DFT results

MnFeB2 (Pmn21); DFT-PBEsol; bulk modulus 300 GPa